## wurtzite InN (space group P63mc), neutral In vacancy, 36-atom cell
GGA-PBEsol results
net spin moment of the cell: 2.968 μB
largest spin moment on one atom: 0.431 μB